Calculated properties

PW6B95-D3(BJ)//ωB97X-D3(BJ) run on gas-phase addition of H2 to WOF4 to form WH(OH)F4 (remark: not checked against measurements) finished: enthalpy of reaction at 298 K = 105.9 kJ mol⁻¹
CCSD(T)//ωB97X-D3(BJ) run on homogeneous gas reaction WOF4 + SiH2 → WO(SiH2F)F3 (bond insertion) (remark: the same calculation in ωB97M-V missed its lab check on transition metals' reaction enthalpies) finished: enthalpy of reaction at 298 K = -217.9 kJ mol⁻¹
ωB97M(2)//PBE0-D3(BJ) run on gas-phase reaction VO(NMe2)3 → V(O)H(NMe2)2 + MeN=CH2 (remark: not checked against measurements) finished: reaction enthalpy at 298 K = 174.2 kJ mol⁻¹
ωB97M-V//ωB97X-D3(BJ) run on gas-phase silylation NiCp2 + SiH4 → Ni(SiH3)Cp + CpH (remark: not checked against measurements) finished: enthalpy of reaction at 298 K = 146.4 kJ mol⁻¹, ΔG of reaction at 100 °C and 1 bar = 120.0 kJ mol⁻¹, ΔG of reaction at 200 °C and 1 bar = 113.3 kJ mol⁻¹, ΔG of reaction at 300 °C and 1 bar = 106.7 kJ mol⁻¹, ΔG of reaction at 400 °C and 1 bar = 100.1 kJ mol⁻¹
PBE0-D3(BJ) run on gas-phase reaction HfCp(NMe2)3 + H2O → HfCp(NMe2)2(OH) + HNMe2 (remark: not checked against measurements) finished: reaction enthalpy at 298 K = -55.7 kJ mol⁻¹, molar reaction entropy Δ_rS_m at 298 K and 1 bar = 30 J/(mol K)
ωB97M-V//ωB97X-D3(BJ) run on homogeneous gas-phase silylation step SiHCl3 + SiH4 → SiH3SiHCl2 + HCl (remark: not checked against measurements) finished: enthalpy of reaction at 298 K = 101.0 kJ mol⁻¹, ΔG of reaction at 100 °C and 1 bar = 93.5 kJ mol⁻¹, ΔG of reaction at 200 °C and 1 bar = 91.6 kJ mol⁻¹, ΔG of reaction at 300 °C and 1 bar = 89.5 kJ mol⁻¹, ΔG of reaction at 400 °C and 1 bar = 87.3 kJ mol⁻¹
ωB97M(2)//PBE0-D3(BJ) run on gas-phase reaction Rh(allyl)(cod) + H2 → RhH(cod) + propene, cod: 1,5-cyclooctadiene (remark: not checked against measurements) finished: reaction enthalpy at 298 K = 126.3 kJ mol⁻¹
CCSD(T)//ωB97X-D3(BJ) run on O-atom transfer CrO2Cl2(g) + CO(g) → CrOCl2(g) + CO2(g) (remark: the same calculation in ωB97M-V missed its lab check on transition metals' reaction enthalpies) finished: enthalpy of reaction at 298 K = -142.4 kJ mol⁻¹
r2SCAN-D4//ωB97X-D3(BJ) run on gas-phase formation of SiHCl2I and H2 from SiH2Cl2 and HI by protonolysis finished: enthalpy of reaction at 298 K = -67.7 kJ mol⁻¹
ωB97M-V//ωB97X-D3(BJ) run on gas-phase formation of In(HCOO)F2 and HF from InF3 and HCOOH by protonolysis finished: enthalpy of reaction at 298 K = -63.1 kJ mol⁻¹, ΔG of reaction at 100 °C and 1 bar = -52.9 kJ mol⁻¹, ΔG of reaction at 200 °C and 1 bar = -50.1 kJ mol⁻¹, ΔG of reaction at 300 °C and 1 bar = -47.5 kJ mol⁻¹, ΔG of reaction at 400 °C and 1 bar = -44.9 kJ mol⁻¹
PBE0-D3(BJ) run on gas-phase reaction WO(OiPr)4 → WO(OH)(OiPr)3 + propene (remark: not checked against measurements) finished: reaction enthalpy at 298 K = 83.0 kJ mol⁻¹, molar reaction entropy Δ_rS_m at 298 K and 1 bar = 187 J/(mol K)
PW6B95-D3(BJ)//ωB97X-D3(BJ) run on gas-phase reaction Si(OCH3)3(CH2CH2CH3) + Si(OH)(OSiH3)3 → Si(OCH3)2(CH2CH2CH3)(OSi(OSiH3)3) + CH3OH, second reactant: a molecular model of a lone silanol; surface modeled: silica (remark: not checked against measurements) finished: enthalpy of reaction at 298 K = -45.4 kJ mol⁻¹